Calculated properties

We ran rev-vdW-DF2//r2SCAN+rVV10 on the etch step (*Si)2Si(OH)2 + H2O(g) + NH3(g) → (*Si)Si(OH)3 + *SiH + NH3(g) (H2O breaking the Si-Si back bond, with NH3 as the proton's relay; once the site has reacted with 1 H2O) on Si(111), with one H on each top Si atom (1.15 nm² cell) (remark: r2SCAN+rVV10 missed its lab check on barriers; a higher saddle may lie on the way) and found that its barrier height measured from the adsorbed state is 1.13 eV, its transition state energy with respect to the separated reactants is 0.16 eV and its Ea,rev (from the adsorbed products) is 1.41 eV.